Calculated properties

* In₂F₃ [No. 12]: HSE06 smallest HSE06 direct gap between the first and second conduction bands near the band edge (up to 5 eV) 2.23 eV
* AgAlSnSe₄ [No. 82]: HSE06 smallest HSE06 direct gap between the first and second conduction bands near the band edge (up to 5 eV) 1.69 eV
* chalcopyrite AgGaSe₂ [No. 122]: HSE06 smallest HSE06 direct gap between the first and second conduction bands near the band edge (up to 5 eV) 1.85 eV
* CuPt-ordered Ga₀.₅Al₀.₅As: HSE06 smallest HSE06 direct gap between the first and second conduction bands near the band edge (up to 5 eV) 0.94 eV